DFT results

We ran HSE06 on a neutral Sb-on-Mg antisite in MgCu2SbS4 (space group I-42m) (32-atom cell, from the pure elements) (remark: doubtful: it includes the strain energy of another functional's geometry) and found that its defect formation energy is 3.91 eV.
We ran r2SCAN+SOC on neutral In on the Pd site (site 4 of 5) in InMgPd₁₄ (space group P4/mmm, No. 123) (relative to the pure elements, supercell of 32 atoms) (remark: doubtful: it includes the strain energy of another functional's geometry) and found that its defect formation energy is -0.74 eV.
When a neutral B interstitial in Ge₂IrPd (space group Pmn2₁, No. 31) (relative to the pure elements, supercell of 32 atoms) is calculated with PBEsol, the defect formation energy is 1.86 eV.
When neutral Y on the Al site in AlN₂Y (space group P-4m2, No. 115) (relative to the pure elements, supercell of 32 atoms) is calculated with HSE06, the defect formation energy is -0.76 eV.
We ran PBEsol on neutral P on the As site (site 4 of 4) in As₄Ga₆InP₃ (space group P1, No. 1) (relative to the pure elements, supercell of 28 atoms) and found that its defect formation energy is -0.16 eV.
We ran r²SCAN on a neutral H interstitial in InMoNb₁₄ (space group P4/mmm, No. 123) (relative to the pure elements, supercell of 32 atoms) and found that its defect formation energy is -0.46 eV.
We ran r2SCAN+rVV10 on neutral Ni on the Nb site in AlNbNi₂ (space group P6₃/mmc, No. 194) (relative to the pure elements, supercell of 32 atoms) and found that its defect formation energy is 2.03 eV.
When a neutral Te vacancy in BiPt₂Te₃ (space group P-3m1, No. 164) (relative to the pure elements, supercell of 36 atoms) is calculated with SevenNet-l3i5 (machine-learned potential), the defect formation energy is 1.51 eV.
When a neutral Mo vacancy in Chevrel-phase Mo₆Se₈Sn (relative to the pure elements, supercell of 30 atoms) is calculated with HSE06 (remark: doubtful: it includes the strain energy of another functional's geometry), the defect formation energy is 2.26 eV.
When neutral S on the Se site (site 2 of 3) in Hf₃S₅Se₃Zr (space group P3m1, No. 156) (relative to the pure elements, supercell of 36 atoms) is calculated with r2SCAN+D3(BJ)-ATM (remark: doubtful: it includes the strain energy of another functional's geometry), the defect formation energy is -0.51 eV.
We ran r2SCAN+rVV10 on a neutral O vacancy (site 2 of 4) in Na2MnSiO4 (space group Pc) (32-atom cell, from the pure elements) (remark: doubtful: it includes the strain energy of another functional's geometry) and found that its defect formation energy is 5.77 eV.
When neutral Ni on the Ge site in GeNi₂Sr (space group P6₃/mmc, No. 194) (relative to the pure elements, supercell of 32 atoms) is calculated with MACE-MPA-0 (machine-learned potential), the defect formation energy is 1.51 eV.
When a neutral La vacancy in La₂P₄PtRh₃ (space group C222, No. 21) (relative to the pure elements, supercell of 30 atoms) is calculated with rev-vdW-DF2 (remark: doubtful: it includes the strain energy of another functional's geometry), the defect formation energy is 5.18 eV.
We ran LDA on neutral As on the In site (site 1 of 2) in AsGa₂InN₂ (space group P3m1, No. 156) (relative to the pure elements, supercell of 48 atoms) (remark: doubtful: it includes the strain energy of another functional's geometry) and found that its defect formation energy is 2.43 eV.
When a neutral Ge vacancy in AsCuGeTe (space group R3m, No. 160) (relative to the pure elements, supercell of 28 atoms) is calculated with PET-OMat-S (machine-learned potential), the defect formation energy is 1.18 eV.
When a neutral Pb vacancy (site 4 of 7) in Pb₇S₅SeTe (space group Cm, No. 8) (relative to the pure elements, supercell of 42 atoms) is calculated with MACE-MPA-0 (machine-learned potential), the defect formation energy is 1.29 eV.
We ran LDA on a neutral Se vacancy in SeTe₃W₂ (space group P-6m2, No. 187) (relative to the pure elements, supercell of 48 atoms) (remark: doubtful: it includes the strain energy of another functional's geometry) and found that its defect formation energy is 4.06 eV.
We ran rev-vdW-DF2 on a neutral Cd vacancy in BeCdSe2 (space group P-4m2) (32-atom cell, from the pure elements) (remark: doubtful: it includes the strain energy of another functional's geometry) and found that its defect formation energy is 2.42 eV.
When a neutral Ta vacancy in N₄TaW₃ (space group Pmm2, No. 25) (relative to the pure elements, supercell of 32 atoms) is calculated with r2SCAN+D3(BJ)-ATM+SOC (remark: doubtful: it includes the strain energy of another functional's geometry), the defect formation energy is 0.39 eV.
When a neutral Al vacancy (site 2 of 3) in Al₈NiY₂ (space group P4/mmm, No. 123) (relative to the pure elements, supercell of 33 atoms) is calculated with PET-OMat-S (machine-learned potential), the defect formation energy is 1.51 eV.
When a neutral Mg vacancy in Ba2MgP2 (space group Ibam) (30-atom cell, from the pure elements) is calculated with PET-MAD-S 1.6 (machine-learned potential), the defect formation energy is 2.48 eV.
When a neutral In vacancy (site 2 of 2) in MgIn2Po4 (space group I-4) (35-atom cell, from the pure elements) is calculated with SG4, the defect formation energy is 1.80 eV.
We ran PET-MAD-S 1.6 (machine-learned potential) on a neutral Ta vacancy in C₂N₂TaZr₃ (space group R-3m, No. 166) (relative to the pure elements, supercell of 32 atoms) and found that its defect formation energy is 6.12 eV.
We ran r²SCAN on a neutral Sc vacancy in Ag₂GaS₄Sc (space group I-4, No. 82) (relative to the pure elements, supercell of 32 atoms) (remark: doubtful: it includes the strain energy of another functional's geometry) and found that its defect formation energy is 7.37 eV.